Relaxed structures from a DFT study of interstitial Be at the perfect screw dislocation in Si (Fd-3m)

They can include metastable forms and reference structures, such as a clean host or a free molecule. Learned potentials proposed many of the starting structures, and made any amorphous part.

The host after the guest has left (Si576), relaxed in r2SCAN:
576
Lattice="20.3435 -18.8596 1.9249 19.8426 18.8596 -1.9245 0 0 15.3992" pbc="T T T"
Si 28.904 9.769 -0.88
Si 26.659 6.714 -0.676
Si 13.28 8.964 -0.696
Si 26.656 9.063 -0.689
Si 13.275 6.608 -0.627
Si 15.501 9.764 -0.557
Si 24.408 13.01 -0.559
Si 17.755 5.871 -0.454
Si 24.441 5.917 -0.485
Si 19.966 9.036 -0.486
Si 22.187 9.843 -0.515
Si 15.506 12.119 -0.539
Si 22.185 12.201 -0.48
Si 17.724 12.922 -0.459
Si 19.972 6.68 -0.432
Si 22.254 2.761 -0.26
Si 17.779 3.516 -0.309
Si 24.479 3.563 -0.335
Si 17.713 15.275 -0.348
Si 19.922 16.096 -0.313
Si 19.872 18.447 -0.083
Si 26.688 -0.369 0.037
Si 15.73 0.356 -0.024
Si 13.567 -0.463 0.051
Si 5.605 0.443 0.069
Si 34.724 3.458 0.232
Si 28.81 0.537 0.337
Si 5.494 2.787 0.338
Si 24.647 -3.505 0.4
Si 13.501 -2.824 0.363
Si 26.87 -2.697 0.539
Si 32.634 2.473 0.53
Si 7.723 3.509 0.596
Si 11.304 -6.035 0.733
Si 11.317 -3.714 0.651
Si 7.711 5.884 0.694
Si 29.14 -6.674 0.832
Si 30.033 6.573 1.027
Si 9.924 6.653 1.046
Si 9.922 9.017 0.966
Si 30.034 8.964 1.01
Si 9.061 -6.717 1.083
Si 31.357 -5.914 1.167
Si 31.361 -3.543 1.249
Si 12.158 9.759 1.185
Si 12.201 2.673 1.348
Si 14.404 5.841 1.346
Si 27.752 6.001 1.255
Si 25.539 9.848 1.272
Si 25.542 12.212 1.315
Si 33.635 -2.938 1.442
Si 6.764 -2.66 1.382
Si 27.81 3.691 1.378
Si 16.626 6.64 1.444
Si 23.314 6.704 1.438
Si 16.622 8.996 1.387
Si 23.311 9.061 1.393
Si 18.842 9.801 1.436
Si 14.384 12.892 1.38
Si 4.547 -3.486 1.498
Si 14.42 3.483 1.495
Si 21.095 5.898 1.499
Si 18.838 12.155 1.466
Si 21.056 12.963 1.465
Si 10.286 -0.555 1.601
Si 18.904 2.727 1.646
Si 25.603 2.787 1.604
Si 21.113 3.541 1.633
Si 21.035 15.317 1.589
Si 33.582 -0.64 1.661
Si 35.761 0.319 1.819
Si 23.341 -0.384 1.937
Si 12.404 0.349 1.884
Si 2.215 0.413 1.882
Si 18.983 0.377 1.913
Si 25.512 0.428 1.873
Si 16.777 -0.441 1.959
Si 6.682 -0.336 2.018
Si 19.243 -16.134 2.086
Si 21.429 -15.307 2.147
Si 35.861 2.681 2.091
Si 21.279 -3.544 2.213
Si 16.827 -2.795 2.189
Si 21.36 -12.954 2.311
Si 19.087 -6.708 2.338
Si 21.306 -5.898 2.348
Si 14.616 -3.603 2.294
Si 23.491 -2.727 2.262
Si 4.374 3.575 2.266
Si 16.884 -12.232 2.368
Si 23.574 -12.147 2.393
Si 16.876 -9.874 2.426
Si 23.568 -9.79 2.433
Si 19.097 -9.064 2.377
Si 14.626 -5.96 2.425
Si 14.664 -13.055 2.469
Si 25.789 -6.627 2.512
Si 10.154 -2.778 2.515
Si 12.406 -9.11 2.643
Si 25.786 -8.983 2.572
Si 12.411 -6.759 2.644
Si 28.037 -3.492 2.579
Si 8.817 2.868 2.646
Si 28.025 -5.861 2.697
Si 8.715 0.562 2.925
Si 28.795 0.591 2.863
Si 28.875 9.847 2.943
Si 32.582 2.478 2.991
Si 11.057 5.848 3.039
Si 31.098 5.871 3.02
Si 32.506 -6.75 3.096
Si 7.93 -5.864 3.052
Si 7.946 -3.497 3.157
Si 30.25 -2.769 3.191
Si 11.062 3.482 3.18
Si 13.28 6.633 3.23
Si 26.637 6.727 3.223
Si 13.274 8.996 3.161
Si 26.648 9.082 3.185
Si 15.502 9.771 3.296
Si 22.188 9.833 3.329
Si 15.499 12.126 3.317
Si 24.409 12.997 3.275
Si 34.726 -3.618 3.414
Si 28.758 2.878 3.357
Si 17.751 5.861 3.392
Si 24.419 5.93 3.368
Si 19.969 6.671 3.411
Si 19.967 9.027 3.36
Si 22.188 12.19 3.364
Si 17.717 12.933 3.395
Si 36.937 -2.804 3.514
Si 3.4 -2.721 3.476
Si 15.559 2.692 3.477
Si 17.774 3.505 3.534
Si 24.424 3.574 3.492
Si 17.7 15.289 3.51
Si 19.913 16.1 3.544
Si 32.564 0.216 3.59
Si 22.221 2.76 3.579
Si 36.903 -0.451 3.719
Si 3.252 -0.38 3.802
Si 26.767 -0.337 3.753
Si 15.603 0.349 3.833
Si 22.284 0.41 3.846
Si 39.105 0.372 3.793
Si 19.844 18.45 3.796
Si 13.379 -0.466 3.932
Si 20.096 -0.412 3.867
Si 5.415 0.437 3.888
Si 34.567 3.438 3.93
Si 18.179 -15.35 4.047
Si 30.872 3.677 3.96
Si 22.513 -16.097 4.07
Si 17.946 -3.582 4.128
Si 20.157 -2.764 4.108
Si 30.412 -0.545 4.088
Si 24.636 -3.488 4.249
Si 13.488 -2.811 4.21
Si 5.481 2.796 4.194
Si 18.028 -13.001 4.256
Si 24.691 -12.931 4.322
Si 20.241 -12.181 4.251
Si 20.226 -9.825 4.302
Si 22.446 -9.018 4.344
Si 15.748 -6.745 4.337
Si 22.437 -6.66 4.298
Si 17.966 -5.938 4.257
Si 15.743 -9.106 4.368
Si 24.659 -5.85 4.394
Si 26.857 -2.666 4.369
Si 13.496 -12.277 4.464
Si 26.913 -12.148 4.498
Si 13.52 -9.915 4.518
Si 26.91 -9.793 4.514
Si 11.257 -3.532 4.463
Si 7.664 3.686 4.485
Si 11.261 -5.906 4.566
Si 7.671 6.005 4.561
Si 29.143 -6.68 4.687
Si 29.138 -9.039 4.76
Si 9.927 9.029 4.816
Si 9.041 -6.656 4.92
Si 9.922 6.669 4.89
Si 29.936 6.824 4.866
Si 29.971 9.141 4.858
Si 31.395 -6.012 5.002
Si 31.402 -3.689 5.066
Si 27.749 5.922 5.128
Si 12.156 9.782 5.059
Si 25.52 9.879 5.125
Si 6.777 -2.697 5.199
Si 12.215 2.644 5.226
Si 14.406 5.828 5.193
Si 16.627 8.989 5.233
Si 23.305 9.065 5.246
Si 25.527 12.23 5.172
Si 14.373 12.93 5.22
Si 4.557 -3.506 5.333
Si 33.581 -2.78 5.31
Si 14.433 3.465 5.349
Si 27.604 3.542 5.285
Si 16.629 6.632 5.294
Si 23.298 6.708 5.294
Si 18.848 9.798 5.283
Si 18.846 12.155 5.308
Si 21.067 12.965 5.31
Si 8.699 0.53 5.445
Si 21.084 5.901 5.351
Si 21.05 15.321 5.43
Si 18.897 2.728 5.494
Si 25.433 2.783 5.473
Si 21.104 3.547 5.486
Si 33.656 -0.397 5.564
Si 6.58 -0.372 5.721
Si 35.838 0.347 5.686
Si 18.965 0.377 5.739
Si 25.665 0.441 5.695
Si 16.776 -0.441 5.762
Si 23.447 -0.383 5.78
Si 2.206 0.41 5.784
Si 12.303 0.319 5.878
Si 35.587 2.682 5.926
Si 19.201 -16.138 5.982
Si 21.403 -15.32 6.024
Si 16.823 -2.791 6.028
Si 14.613 -3.599 6.137
Si 21.281 -3.541 6.067
Si 23.496 -2.725 6.121
Si 4.369 3.573 6.125
Si 21.36 -12.964 6.165
Si 16.873 -12.243 6.208
Si 23.577 -12.156 6.246
Si 19.091 -9.066 6.226
Si 19.086 -6.708 6.191
Si 21.305 -5.897 6.2
Si 14.651 -13.072 6.297
Si 16.868 -9.88 6.27
Si 23.566 -9.8 6.283
Si 14.629 -5.953 6.264
Si 25.792 -9.014 6.416
Si 12.406 -6.729 6.444
Si 25.784 -6.652 6.356
Si 28.003 -3.495 6.408
Si 8.83 2.754 6.35
Si 30.856 3.72 6.423
Si 12.392 -9.083 6.464
Si 28.007 -5.863 6.542
Si 10.166 -2.888 6.51
Si 30.357 -0.551 6.614
Si 31.064 6.023 6.717
Si 10.269 -0.582 6.781
Si 28.856 9.878 6.837
Si 7.913 -5.857 6.917
Si 30.249 -2.861 6.908
Si 11.042 5.846 6.881
Si 32.497 -6.721 6.988
Si 7.917 -3.495 7.037
Si 11.034 3.478 7.001
Si 26.612 6.752 7.041
Si 13.281 8.966 7
Si 26.632 9.099 7.021
Si 13.278 6.61 7.071
Si 15.501 9.772 7.133
Si 15.502 12.132 7.144
Si 24.413 13.009 7.141
Si 34.695 -3.565 7.243
Si 28.783 2.829 7.189
Si 17.76 5.866 7.245
Si 24.405 5.934 7.222
Si 19.971 9.033 7.213
Si 22.191 9.841 7.185
Si 22.191 12.198 7.218
Si 17.723 12.929 7.234
Si 3.424 -2.725 7.316
Si 15.579 2.7 7.338
Si 19.975 6.677 7.269
Si 17.708 15.285 7.342
Si 36.916 -2.783 7.369
Si 32.392 0.369 7.448
Si 17.789 3.514 7.392
Si 24.371 3.58 7.39
Si 19.921 16.099 7.379
Si 22.183 2.761 7.451
Si 36.87 -0.432 7.619
Si 19.866 18.452 7.605
Si 3.386 -0.381 7.656
Si 20.072 -0.412 7.697
Si 26.663 -0.356 7.734
Si 15.735 0.358 7.676
Si 22.275 0.408 7.657
Si 39.062 0.381 7.663
Si 13.571 -0.458 7.751
Si 5.608 0.44 7.766
Si 22.504 -16.096 7.938
Si 17.985 -15.352 7.891
Si 17.938 -3.574 7.975
Si 20.148 -2.762 7.955
Si 28.785 0.562 7.986
Si 32.236 2.703 8.023
Si 5.502 2.784 8.038
Si 34.482 3.472 7.953
Si 18.007 -13.001 8.101
Si 20.227 -12.19 8.094
Si 20.217 -9.834 8.148
Si 22.433 -6.668 8.147
Si 17.961 -5.93 8.106
Si 24.641 -3.504 8.102
Si 13.504 -2.816 8.063
Si 24.693 -12.931 8.183
Si 15.746 -9.092 8.211
Si 22.438 -9.025 8.191
Si 15.743 -6.734 8.184
Si 24.656 -5.864 8.241
Si 26.861 -2.688 8.243
Si 13.501 -12.243 8.285
Si 7.729 3.509 8.295
Si 26.906 -12.128 8.396
Si 13.518 -9.876 8.352
Si 26.907 -9.777 8.391
Si 11.302 -6.021 8.435
Si 11.319 -3.703 8.352
Si 7.713 5.884 8.394
Si 29.141 -6.667 8.532
Si 29.142 -9.032 8.611
Si 9.926 6.654 8.744
Si 29.973 6.753 8.7
Si 9.924 9.018 8.663
Si 30.001 9.091 8.708
Si 9.039 -6.641 8.793
Si 31.355 -5.892 8.866
Si 12.159 9.763 8.879
Si 31.344 -3.514 8.951
Si 12.207 2.674 9.048
Si 14.407 5.842 9.044
Si 27.73 6.034 8.952
Si 25.531 9.861 8.99
Si 25.539 12.224 9.027
Si 6.771 -2.667 9.082
Si 27.679 3.716 9.066
Si 16.629 6.638 9.14
Si 16.625 8.993 9.075
Si 23.307 9.068 9.104
Si 18.845 9.8 9.132
Si 14.382 12.907 9.053
Si 4.552 -3.489 9.195
Si 33.573 -2.777 9.171
Si 14.426 3.483 9.195
Si 21.091 5.9 9.21
Si 23.306 6.711 9.156
Si 18.841 12.155 9.156
Si 21.059 12.962 9.16
Si 10.29 -0.553 9.303
Si 25.517 2.8 9.302
Si 21.039 15.316 9.279
Si 33.463 -0.422 9.419
Si 18.898 2.728 9.363
Si 21.101 3.544 9.364
Si 35.7 0.359 9.544
Si 23.329 -0.385 9.637
Si 2.211 0.413 9.574
Si 12.408 0.35 9.585
Si 18.984 0.378 9.618
Si 25.492 0.436 9.573
Si 16.779 -0.439 9.661
Si 6.688 -0.341 9.714
Si 19.121 -16.126 9.801
Si 35.623 2.704 9.846
Si 21.347 -15.311 9.854
Si 21.274 -3.546 9.913
Si 16.83 -2.792 9.889
Si 21.344 -12.957 10.012
Si 19.084 -6.709 10.037
Si 21.302 -5.9 10.048
Si 14.619 -3.597 9.993
Si 23.484 -2.728 9.963
Si 4.367 3.574 9.953
Si 14.648 -13.032 10.146
Si 16.873 -12.23 10.052
Si 23.563 -12.152 10.093
Si 16.869 -9.871 10.117
Si 23.561 -9.794 10.132
Si 19.091 -9.065 10.074
Si 14.631 -5.951 10.123
Si 25.787 -6.629 10.211
Si 10.156 -2.774 10.221
Si 31.144 3.48 10.247
Si 12.41 -9.095 10.34
Si 25.781 -8.985 10.271
Si 12.417 -6.747 10.342
Si 28.037 -3.493 10.282
Si 8.823 2.868 10.342
Si 28.023 -5.862 10.397
Si 28.802 0.565 10.52
Si 31.148 5.842 10.48
Si 8.717 0.563 10.624
Si 11.058 5.848 10.738
Si 28.884 9.845 10.688
Si 32.505 -6.744 10.787
Si 7.927 -5.848 10.783
Si 28.905 2.867 10.846
Si 7.946 -3.485 10.874
Si 30.248 -2.767 10.907
Si 11.066 3.482 10.878
Si 13.281 6.633 10.926
Si 26.648 6.729 10.936
Si 13.274 8.995 10.855
Si 26.652 9.084 10.897
Si 15.505 9.766 10.979
Si 22.184 9.837 11.038
Si 15.506 12.116 10.986
Si 24.405 13 10.985
Si 34.722 -3.597 11.074
Si 17.749 5.864 11.096
Si 24.429 5.933 11.08
Si 19.968 6.673 11.12
Si 19.964 9.029 11.063
Si 22.184 12.194 11.068
Si 17.721 12.93 11.084
Si 36.936 -2.793 11.201
Si 3.404 -2.722 11.171
Si 15.558 2.693 11.184
Si 17.771 3.508 11.246
Si 24.444 3.578 11.232
Si 17.71 15.285 11.192
Si 19.92 16.098 11.232
Si 22.236 2.764 11.306
Si 36.903 -0.44 11.406
Si 26.771 -0.339 11.435
Si 3.256 -0.381 11.491
Si 15.604 0.35 11.536
Si 32.507 0.352 11.501
Si 39.107 0.378 11.48
Si 19.86 18.448 11.477
Si 13.381 -0.467 11.633
Si 20.1 -0.409 11.572
Si 5.42 0.432 11.582
Si 22.291 0.412 11.555
Si 22.501 -16.095 11.747
Si 18.012 -15.351 11.769
Si 17.949 -3.577 11.829
Si 20.16 -2.761 11.81
Si 30.389 -0.547 11.83
Si 20.223 -12.186 11.948
Si 24.635 -3.489 11.947
Si 13.49 -2.812 11.912
Si 5.487 2.793 11.878
Si 34.529 3.477 11.869
Si 18.001 -12.996 11.953
Si 24.689 -12.933 12.019
Si 20.217 -9.829 11.999
Si 22.439 -9.021 12.043
Si 15.753 -6.737 12.035
Si 22.435 -6.662 11.997
Si 17.97 -5.933 11.957
Si 13.534 -12.255 12.139
Si 15.754 -9.095 12.064
Si 24.658 -5.852 12.093
Si 26.856 -2.668 12.065
Si 32.311 2.666 12.105
Si 26.91 -12.15 12.195
Si 13.536 -9.901 12.212
Si 26.909 -9.796 12.211
Si 11.26 -3.534 12.166
Si 7.666 3.685 12.177
Si 11.266 -5.909 12.272
Si 7.67 6.004 12.258
Si 29.145 -6.686 12.384
Si 29.137 -9.044 12.458
Si 30.038 6.61 12.508
Si 9.926 9.023 12.514
Si 30.028 8.985 12.532
Si 9.921 6.666 12.589
Si 9.047 -6.656 12.65
Si 31.398 -6.023 12.701
Si 31.416 -3.704 12.766
Si 27.808 5.877 12.801
Si 12.155 9.771 12.758
Si 25.526 9.874 12.835
Si 6.776 -2.697 12.912
Si 12.21 2.643 12.927
Si 27.85 3.505 12.925
Si 14.403 5.829 12.893
Si 16.621 8.996 12.93
Si 25.527 12.227 12.878
Si 14.397 12.866 12.908
Si 4.553 -3.503 13.037
Si 33.622 -2.854 13.009
Si 16.624 6.637 12.994
Si 23.309 6.706 13.003
Si 23.308 9.064 12.953
Si 18.843 9.801 12.983
Si 18.842 12.157 13.007
Si 21.061 12.968 13.011
Si 8.697 0.529 13.145
Si 25.607 2.782 13.144
Si 14.426 3.466 13.05
Si 21.091 5.902 13.057
Si 21.045 15.324 13.13
Si 18.904 2.73 13.205
Si 21.117 3.547 13.203
Si 33.725 -0.509 13.276
Si 6.578 -0.372 13.425
Si 35.877 0.338 13.388
Si 18.966 0.378 13.443
Si 25.701 0.436 13.391
Si 16.777 -0.442 13.464
Si 23.47 -0.376 13.481
Si 2.219 0.411 13.472
Si 19.197 -16.129 13.635
Si 12.301 0.317 13.578
Si 21.402 -15.315 13.693
Si 16.822 -2.794 13.73
Si 35.78 2.688 13.656
Si 14.613 -3.606 13.839
Si 21.288 -3.535 13.767
Si 23.505 -2.719 13.821
Si 4.382 3.574 13.807
Si 21.356 -12.961 13.858
Si 16.883 -12.222 13.912
Si 23.574 -12.155 13.942
Si 19.097 -9.058 13.928
Si 19.091 -6.701 13.891
Si 21.311 -5.891 13.9
Si 14.662 -13.029 14.021
Si 16.876 -9.865 13.974
Si 23.565 -9.799 13.98
Si 14.63 -5.962 13.966
Si 8.824 2.753 14.049
Si 25.792 -9.015 14.114
Si 12.407 -6.748 14.146
Si 25.786 -6.652 14.054
Si 28.016 -3.498 14.103
Si 12.408 -9.107 14.165
Si 28.012 -5.866 14.239
Si 10.164 -2.891 14.211
Si 31.208 3.425 14.329
Si 30.39 -0.564 14.363
Si 31.161 5.801 14.393
Si 10.267 -0.584 14.48
Si 7.918 -5.869 14.638
Si 30.27 -2.877 14.61
Si 11.039 5.845 14.581
Si 32.502 -6.735 14.686
Si 11.028 3.477 14.701
Si 7.918 -3.501 14.751
Si 34.749 -3.658 14.917
Si 28.963 2.766 14.896
Si 3.419 -2.722 15.018
Si 15.572 2.699 15.037
Si 36.944 -2.811 15.061
Si 32.514 0.221 15.154
Si 36.922 -0.462 15.302
Si 3.384 -0.378 15.357
Si 20.082 -0.409 15.396
Si 22.291 0.408 15.355
Si 39.105 0.37 15.353
Si 22.524 -16.094 15.606
Si 18.119 -15.34 15.596
Si 17.941 -3.573 15.676
Si 20.153 -2.759 15.655
Si 18.022 -12.991 15.805
Si 20.238 -12.181 15.796
Si 20.225 -9.827 15.849
Si 22.438 -6.665 15.847
Si 17.963 -5.93 15.807
Si 24.694 -12.931 15.877
Si 15.752 -9.096 15.919
Si 22.445 -9.021 15.891
Si 15.745 -6.738 15.888
Si 24.66 -5.863 15.94
Si 13.531 -12.249 16.006
Si 26.907 -12.129 16.094
Si 13.525 -9.884 16.067
Si 26.907 -9.78 16.089
Si 29.141 -9.037 16.311
